First-principles data

Ga4TeSeS2 (space group Pm, #6), atomically thin sheet, N = 3 layers
functional: GW (G₀W₀@r²SCAN)
calculated smallest direct gap: 2.308 eV

Ag2CuVTe4 (space group P-42m), neutral Cu vacancy, 32-atom cell
functional: r2SCAN
calculated widest gap near the Fermi level: 0.604 eV
calculated gap between filled and empty levels: 0.000 eV

Au2CuSn3 (space group P312, #149), Sn_{i}[0] center, 36 atoms per supercell
functional: r²SCAN+SOC
density of states within about 0.4 eV of the Fermi level: 0.341 states/eV per atom

plutonium monosilicide (space group Pnma, #62), (001) slab, 8.4 Å thick film
functional: r2SCAN
net magnetic moment: 2.98 μB per atom

cesium tetrachloroplatinate(II) (space group P4/mmm, #123), Cu_{Pt} center, on 1 of 4 sublattice sites
functional: r2SCAN
net spin moment of the cell: 1 μB
largest spin moment on one atom: 0.555 μB

Ca4Mg (space group P-421c, #114), (110) slab, 5.0 Å thick film
functional: PBEsol
surface energy: 0.48 J/m²

CaLa2RhS4O2 (space group P-1)
functional: r2SCAN
density of states within about 0.4 eV of the Fermi level: 0.342 states/eV per atom

Mg2Zn3S5 (space group I-4m2, #119), Va_{S}[0] center (site 1 of 3), 50 atoms per supercell
functional: HSE06
mean outward shift of the defect site's first shell of neighbours: -0.279 Å
largest shift of a host atom: 0.342 Å